Computed values

a bilayer of boron phosphide on WSSe (Se-W-S from the bottom) midway between AbA Bc and AbA Ca stacking (stacking listed bottom to top, anions in uppercase, layers strained to a common in-plane lattice constant) was studied in HSE06-D3(BJ) on r²SCAN+rVV10 geometries (remark: not checked against measurements; sensitive to the layer spacing, which this method didn't relax), where its energy relative to AbA Bc stacking equals 35.10 meV per unit cell.